{"formula": "Fe-Pd-Co-Ni compound Fe₆Pd₈CoNi", "sg": "Cmmm", "xc": "BEEF-vdW", "remark": "doubtful: it includes the strain energy of another functional's geometry", "energy of mixing from Fe3Pd4Ni and Fe3Pd4Co in the I4/mmm structure [meV/atom]": 1.459}